Computed values

formula  symmetry  method  VBM offset between the two spin channels [eV]  E_CBM(opposite spin) − E_CBM [eV]
NaCaCrCl6  P-31c, trigonal  r2SCAN+U+rVV10  0.16  1.29
Ag2VF6  P2_1/c, monoclinic  r2SCAN+U  0.34  0.77
Cd2Cr2O7  P-1, triclinic  r2SCAN+U  1.42  0.17
cubic double perovskite Ba2GdNbO6  -  r2SCAN meta-GGA  0.14  0.17